DFT results

Task: estimate the DD-PBE0 on HSE06 geometries result for a pair made of a fluorine-on-oxygen substitution and a calcium-on-gallium substitution in β-gallium(III) oxide (charge +1, spin 1/2, on the O site with 3 Ga at a mean 1.91 Å and the Ga site with 6 O at a mean 2.00 Å, about C1 symmetry, nucleus: Ca with 5 O at 2.13 to 2.31 Å and 1 F at 2.24 Å, part of the defect, 2.31 Å from the atom with the most spin).
Answer: quadrupole coupling constant e²qQ/h of ⁴³Ca 4.50 MHz and site spin magnetisation (Voronoi-cell integration) -0.001 electrons

Q: What does HSE06 give for a pair made of a manganese-on-gallium substitution and a calcium-on-gallium substitution in hexagonal gallium nitride (charge -1, spin 2, about Cs symmetry, nucleus: Ca with 4 N at 2.22 to 2.26 Å, part of the defect, 3.15 Å from the atom with the most spin)?
A: The quadrupole coupling constant e²qQ/h of ⁴³Ca is -0.84 MHz, the quadrupole asymmetry parameter is 0.07, the site spin magnetisation (Voronoi-cell integration) is 0.002 electrons and the d contribution to the site's PAW-sphere spin magnetisation is 0.002 electrons.